With r2SCAN+U, we obtain for monoclinic double perovskite Lu2NiMnO6 an effective density of valence states at 300 K of 1.5e+20 per cm³, a distance to the next valence band of its spin of 0.00 eV and a distance to the valence top of the other spin of 0.37 eV.
Calculations on orthorhombic Ba3PdGa3 intermetallic [Cmcm] with r2SCAN yield a volume of 29.8 Å³ per atom.
Calculations on rhombohedral potassium thallium scandium oxide K4Tl3ScO8 [R-3m] with r2SCAN yield an electrons per atom (filled shells, K 3p) of 5.9, a band centre from the valence band top (filled shells, K 3p) of -12.42 eV, an electrons per atom (filled shells, Tl 6s) of 0.8, a band centre from the valence band top (filled shells, Tl 6s) of -5.02 eV, an electrons per atom (filled shells, Tl 6p) of 0.7 and a band centre from the valence band top (filled shells, Tl 6p) of -2.50 eV.
Calculations on tetragonal Sr8Sb5Br [I-4] with r2SCAN+rVV10 yield a field gradient Vzz (Br) of -0.28 ×10²¹ V/m², a field gradient's asymmetry (Br) of 0.00, a quadrupole coupling size (Br) of 2.07 MHz and a highest NQR line (Br) of 1.03 MHz.
Calculations on monoclinic chromium titanium sulfide CrTi4S8 [C2/m] with r2SCAN yield a bulk modulus of 60 GPa.
Calculations on hexagonal hafnium tungsten antimonide Hf6WSb2 [P-62m] with r2SCAN yield a mean Bader basin volume (Hf) of 17.5 Å³, a mean Bader basin volume (W) of 27.9 Å³ and a mean Bader basin volume (Sb) of 30.1 Å³.
Calculations on Cs2Mg3I8 [C2/m] with r2SCAN+rVV10 yield a mean Bader basin volume (Cs) of 40.1 Å³, a mean Bader basin volume (Mg) of 6.6 Å³ and a mean Bader basin volume (I) of 52.0 Å³.
With r2SCAN, we obtain for LaSc3 [P-6m2] a nearest neighbours (Sc–Sc) of 3.21 Å and a nearest neighbours (La–La) of 3.41 Å.